A surface Ta atom (bonded to 10 Ta, and to F and W of the adsorbate; level with the adsorbate-free surface's top heavy atom) beside reacted WF6 (split into F4W (on Ta) and 2 × F (on Ta)) on adsorbate-free Ta(110) (adsorbed at a surface density of 0.81 × 10¹⁴ per cm²) was studied in r2SCAN+rVV10 (remark: other products may be lower), where its shortest Ta–Ta bond length equals 2.79 angstrom, its maximum bond distance r_max(Ta–Ta) equals 3.39 angstrom, its Ta(surface)-F(adsorbate) bond distance equals 2.23 angstrom and its Ta(surface)-W(adsorbate) bond distance equals 2.61 angstrom.